DFT results

DFT-LDA run on beta-KP₂SbSe₆ in P2₁, neutral antisite Se on the Sb sublattice, 40-atom cell, from the pure elements (remark: doubtful: it includes the strain energy of another functional's geometry) finished: defect formation energy = 1.90 eV
PET-OMat-S (machine-learned potential) run on SnGe₁₀Si in P3m1, neutral Si-site vacancy, 48-atom cell, from the pure elements (remark: doubtful: a label or description may not fit the structure that was computed) finished: defect formation energy = 2.15 eV
hybrid DFT (HSE06) run on MgHf₄InN₂ in P-6m2 (remark: doubtful: it includes the strain energy of another functional's geometry) finished: energy of formation = -0.99 eV per atom
DFT (PBEsol) run on rhombohedral MoB₂, Mn-on-Mo substitution, 1 in 8 finished: density of states within about 0.4 eV of the Fermi level = 0.310 states/eV per atom
DFT (PBEsol) run on ZrTaCoNi3 in R3m finished: density = 10.88 g/cm³, mean distance to the nearest neighbour = 2.517 Å, lattice constant a = 4.771 Å, lattice constant c = 11.78 Å, mean distance from Co to its 6 nearest neighbours = 2.398 Å, mean distance from Ni to its 6 nearest neighbours = 2.390 Å
hybrid DFT (HSE06) run on Co5Pt7 in Cm, Ir substituting for Co (site 4 of 5), 1 in 15 (remark: doubtful: it includes the strain energy of another functional's geometry) finished: substitution energy = 1.24 eV
r2SCAN+SOC run on IrZnIn₂ in P6₃/mmc finished: density of states within about 0.4 eV of the Fermi level = 0.218 states/eV per atom
r2SCAN+D3(BJ) run on Sc₆Zr₃SO₂ in C2/m finished: energy of formation = -1.37 eV per atom
PET-OMat-S (machine-learned potential) run on Mg2NiGa3 in Cmcm, (010) surface, 8.5 Å film finished: surface energy = 0.95 J/m²
r2SCAN+rVV10 run on Mn₂CoAl in F-43m, Cd-on-Mn substitution (next to 4 Co and 4 Mn), 1 in 16 (remark: doubtful: the run may have ended in a false, metastable or unconverged electronic or spin state) finished: net spin moment of the cell = 59 μB, largest spin moment on one atom = 3.606 μB
DFT (PBEsol) run on hexagonal Mg₃BN₃, Ge-on-B substitution, 1 in 8 finished: net spin moment of the cell = 0.970 μB, largest spin moment on one atom = 0.168 μB
r2SCAN+SOC run on Rh₂Ga₅ in P-1, neutral Ga-site vacancy (9-fold site), 28-atom cell finished: density of states within about 0.4 eV of the Fermi level = 0.272 states/eV per atom
hybrid DFT (HSE06) run on In₃Sn in Pm-3m, (111) surface, 13.6 Å film finished: work function = 3.93 eV
DFT (r2SCAN) run on Ru₂B₃C in Fmm2 finished: density of states within about 0.4 eV of the Fermi level = 0.423 states/eV per atom, highest zone-centre vibration of the computed cell = 822.9 cm⁻¹
GAM run on Sc₃GaO in Cmcm, (110) surface, 12.7 Å film finished: work function = 3.02 eV
DFT (PBEsol) run on Sc₃FeGa₃Sn₂ in P-62m finished: density of states within about 0.4 eV of the Fermi level = 0.480 states/eV per atom